DFT results

## SiO2 on Si(001), 1.5% biaxial tensile strain, Si vacancy (charge +1; spin moment 1 μB; 7.6 Å into the Si from the interface; nearest its centre are Si at 2.0 Å, Si at 2.1 Å and Si at 2.5 Å) in a stack
PBEsol on HSE06 geometries results
remark: atoms' shifts narrowly missed their lab check; one small model of the interface
mean defect-induced chemical shift of the silicon 2p binding energy (initial state, 3 atoms, lower-valued of 2 environments at 3.8 Å from the defect centre): 0.24 eV
defect-induced Si 2p core-level binding energy shift (initial-state approximation, single atom at 3.8 Å from the defect centre, higher-valued of 2 groups there): 0.36 eV
initial-state Si 2p core-level binding-energy shift from the defect, 2-atom mean at 3.9 Å from the defect's centre, sort ranked 3rd highest in value of 3 there: 0.13 eV
initial-state Si 2p CLS due to the defect, average of 2 atoms at r = 3.9 Å from the defect center, the 2nd highest of 3 sets at that distance: 0.23 eV
initial-state Si 2p BE shift due to the defect for the atom with the highest of 3 distinct values 3.9 Å from its center: 0.36 eV
change in initial-state Si 2p binding energy caused by the defect at one atom 4.1 Å from its centre: 0.33 eV